DFT results

Q: What does MACE-MPA-0 (machine-learned potential) give for Ge5Sb3 (Pm-3m, no. 221) (remark: doubtful: the cell and its end members may not have kept one structure)?
A: The mixing energy relative to Sb and Ge in the R-3m structure is 35.12 meV/atom.